Computed values

## HgAl4As4Se [R3m]
mBEEF results
remark: doubtful: it includes the strain energy of another functional's geometry
formation energy from the elements: -0.58 eV atom⁻¹

## La6InSn2 [P-62m]
PET-OMat-S (machine-learned potential) results
formation energy from the elements: -0.53 eV atom⁻¹

## Ag4FeSc5 [#123]
r2SCAN-L results
remark: doubtful: it includes the strain energy of another functional's geometry
formation energy from the elements: -0.17 eV atom⁻¹

## Ga3In3Se4Te2, 2D sheet
PET-MAD-S 1.6 (machine-learned potential) results
formation energy from the elements: -0.57 eV atom⁻¹